CoRu2Mn (Imm2, no. 44) by DFT-PBE → DOS within ~0.2 eV of E_F 1.186 states/eV per atom, average v_F 2.598 10⁵ m/s, degree of spin polarisation around E_F 4.14 %, largest local spin magnetic moment μ_spin 2.687 μ_B
CrPTe4, two-dimensional crystal by DFT-PBE → DOS within ~0.2 eV of E_F 0.285 states/eV per atom, degree of spin polarisation around E_F 26.85 %, largest local spin magnetic moment μ_spin 2.638 μ_B